compound & symmetry & case & theory & result \\
\hline
CaBaP2Se6 & P2_1 & - & r2SCAN+rVV10 & net magnetic moment 0.00 μB per atom \\
CsCdP & P63/mmc & - & DFT (r2SCAN) & bulk modulus 31 GPa \\
Ga3U5N & P6_3/mcm & no spin & DFT (r2SCAN) & formation energy -0.18 eV per atom \\
Cu(IO3)3 & R-3 & - & r2SCAN+rVV10 & formation energy -0.36 eV per atom \\